DFT results

layered hexagonal phase of AlN containing lithium at 8.33% and tantalum at 8.33% of the cation sites, constrained to stay flat (cell and ions relaxed to zero stress, single Al₄₀Li₄Ta₄N₄₈ SQS cell) was studied in LDA (remark: not checked against measurements), where its lattice constant a equals 3.309 Å and its c equals 4.174 Å.